{"formula": "2H-molybdenum(IV) telluride", "case": "(0001) biaxial strain, ε∥ = -3%, ε⊥ = 0", "xc": "rev-vdW-DF2", "E_strained − E_unstrained [meV atom⁻¹]": 24.47, "average in-plane stress (tensile positive) [GPa]": -5.396}
{"formula": "HgCd2Zn3Te6", "sg": "P3m1", "xc": "GW (G0W0 from r²SCAN)", "theoretical band gap Eg [eV]": 1.21}